| crystal | symmetry | case | method | remark | result |
|---|---|---|---|---|---|
| ordered AlP0.25As0.75 | R3m | biaxial ε_∥ = +1%, (0001) plane | r2SCAN | - | calculated electronic band gap 1.76 eV |
| Al4PAs2Sb | P-42m | - | r2SCAN | - | average electron effective mass 0.22 m0 |
| intermetallic V2TaSn | Cmcm | - | PBEsol | - | mean density of states in a window of roughly ±0.2 eV centred on E_F 0.840 states/eV per atom; Voigt–Reuss–Hill shear modulus 80.07 GPa; isotropic Young's modulus in the Voigt–Reuss–Hill (VRH) scheme 208.2 GPa; Poisson's ratio ν_H in the Hill approximation 0.300; isotropic aggregate V_P 5.167 km s⁻¹; transverse sound velocity v_t of the polycrystalline aggregate 2.762 km s⁻¹ |
| cubic Laves phase NbCr2 | - | +1.2% uniaxial strain parallel to [110] | r2SCAN | - | frequency of the lowest Γ-point optical mode (negative values denote imaginary frequencies) 193.5 cm-1 |
| Ti6N2O | P-31m | - | SevenNet-0 (machine-learned potential) | - | C44 24.25 GPa; Poisson's ratio ν_H in the Hill approximation 0.344; isotropic aggregate V_P 6.495 km s⁻¹; transverse sound velocity v_t of the polycrystalline aggregate 3.165 km s⁻¹; Θ_D (elastic) 459.2 K |
| zinc-blende CdSe | F-43m | -3% uniaxial strain along [110] | r2SCAN | - | frequency of the lowest Γ-point optical mode (negative values denote imaginary frequencies) 162.9 cm-1 |
| Ti4Nb4Se3S | I4mm | - | SevenNet-l3i5 (machine-learned potential) | doubtful: it includes the strain energy of another functional's geometry | formation energy referenced to the P4/nmm phases of TiNbSe and TiNbS 5.638 meV atom⁻¹ |
| intermetallic TaV5 | Cmmm | - | PBEsol | doubtful | electron-phonon coupling constant λ 1.398; conduction-electron mean free path at 300 K 1.418 nm |